Computed values

gaseous c-Si5H10, name: cyclopentasilane by binary-encounter-Bethe (BEB) theory on Hartree-Fock orbitals with an ωB97M-V threshold (remark: not checked against measurements) → electron energy at the peak of the ionization cross section 58 eV
gaseous CH2NMe2, name: dimethylaminomethyl radical by binary-encounter-Bethe (BEB) theory on Hartree-Fock orbitals with an ωB97M-V threshold (remark: not checked against measurements) → electron energy at the peak of the ionization cross section 76 eV
gaseous Hmmp, name: 1-methoxy-2-methyl-2-propanol by binary-encounter-Bethe (BEB) theory on Hartree-Fock orbitals with an ωB97M-V threshold (remark: not checked against measurements) → electron energy at the peak of the ionization cross section 84 eV
gaseous COCl2, name: carbonyl chloride by binary-encounter-Bethe (BEB) theory on Hartree-Fock orbitals with an ωB97M-V threshold (remark: not checked against measurements) → electron energy at the peak of the ionization cross section 82 eV
gaseous GeO2, name: germanium dioxide by binary-encounter-Bethe (BEB) theory on Hartree-Fock orbitals with an ωB97M-V threshold (remark: not checked against measurements) → electron energy at the peak of the ionization cross section 87 eV
gaseous HN3, name: hydrazoic acid by binary-encounter-Bethe (BEB) theory on Hartree-Fock orbitals with an ωB97M-V threshold (remark: not checked against measurements) → electron energy at the peak of the ionization cross section 90 eV
gaseous CH2NH2, name: aminomethyl radical by binary-encounter-Bethe (BEB) theory on Hartree-Fock orbitals with an ωB97M-V threshold (remark: not checked against measurements) → electron energy at the peak of the ionization cross section 75 eV
gaseous SnFCl3, name: trichlorofluorotin by binary-encounter-Bethe (BEB) theory on Hartree-Fock orbitals with an ωB97M-V threshold (remark: not checked against measurements) → electron energy at the peak of the ionization cross section 77 eV